We ran GGA-PBEsol on In₂SnO₅ (No. 62) and found that its ΔE_f is -1.53 eV/atom.
When Zr₂Ta₃C₅ (No. 166) is calculated with SCAN (remark: doubtful: it includes the strain energy of another functional's geometry), the ΔE_f is -0.80 eV/atom.
We ran PBE+U on NaFeNbO4 (P4322) and found that its ΔE_f is -2.42 eV/atom.
We ran LAK on zinc metatitanate (ZnTiO₃) (No. 12) (remark: doubtful: it includes the strain energy of another functional's geometry) and found that its ΔE_f is -2.67 eV/atom. Measurements on ZnTiO3 (R-3) find a formation enthalpy of -309.1 kcal/mol (298 K).